First-principles data

Formula & System & Method & Remark & log10 of the relative uptake rate on W(110) versus Si$_{3}$N$_{4}$ at 150 °C & log10 of the relative uptake rate on W(110) versus Si$_{3}$N$_{4}$ at 250 °C & log10 of the relative uptake rate on W(110) versus Si$_{3}$N$_{4}$ at 350 °C \\
\hline
bare W(110) versus amorphous Si3N4 with 4.3 NH2 and 4.3 NH per nm² & initial uptake of (cyclopentadienyl)trimethoxohafnium after the inhibitor acetic acid (100 Pa; a layer with a one-molecule gap in each cell wherever it stays), precursor at 10 Pa & transition-state theory on optB88-vdW//r2SCAN+rVV10 (no better than guessing on published processes) & r2SCAN+rVV10 missed its lab check on sticking probabilities; first steps on ideal surfaces, not a film's selectivity; one patch of a glass that a learned potential made; the slab has a lower form; this approach missed its lab check on selectivity; uptake on Si3N4 may be too low; uptake on W(110) may be too low & -17.0 & -13.9 & -11.8 \\